We ran DD-PBE0 on HSE06 geometries on the Ir_In defect in c-In2O3 (charge +1, spin 1/2, on the In site with 6 O at a mean 2.18 Å, about Ci symmetry, nucleus: Ir with 6 O at 2.00 to 2.06 Å, part of the defect and with the most spin) (remark: transition-metal guests' couplings missed their lab check; much of the isotropic part may be the PAW potential's error; the PAW potential made test molecules' isotropic parts too large; the orbital term is left out, and may be large; the isotropic part lacks core polarization) and found that its isotropic ¹⁹³Ir hyperfine coupling a is -79.7 MHz.